DFT results

When TiNbTa4Ni2Al16 [Fmm2, No. 42] is calculated with r2SCAN, the density of electronic states g(E) within roughly 0.4 eV on either side of the Fermi level is 0.445 states/eV per atom and the mixing energy relative to TiTa2NiAl8 and NbTa2NiAl8 in the Fmmm structure is 0.880 meV/atom.
We ran PBEsol on the (11-20) face of Ba4IrCuZn2 [P-6m2, No. 187] (4.4 Å slab) (remark: doubtful) and found that its density of electronic states g(E) within roughly 0.2 eV on either side of the Fermi level is 0.743 states/eV per atom.
When the (100) surface of Zr4PtCu [I422] (6.6 Å film) is calculated with PET-MAD-S 1.6 (machine-learned potential), the surface energy σ is 1.87 J/m².
When Sc4Ir2CoNi [C2/m, No. 12] is calculated with PBEsol, the density of electronic states g(E) within roughly 0.4 eV on either side of the Fermi level is 0.516 states/eV per atom.
When the (0 1 0) face of SrLaGa2 [P2_1/m, No. 11] (8.7 Å slab) is calculated with PBEsol, the surface energy σ is 0.93 J/m².
We ran PBEsol on the (1 0 0) face of ZrPdSn [Pnma, No. 62] (13.0 Å slab) and found that its calculated E_gap is 0.00 eV.
When LaAuO3 [P21/m] is calculated with HSE06, the calculated largest spacing between adjacent energy levels near the Fermi level is 3.396 eV and the calculated energy separation between the highest filled and lowest empty states is 3.396 eV.
We ran rev-vdW-DF2 on the neutral point defect Bi_Se (next to 6 Sb) in BiSb5Se3Te6 [P3m1, No. 156] (pure-element reservoirs, 45-atom supercell) and found that its defect formation enthalpy ΔHf is 1.57 eV.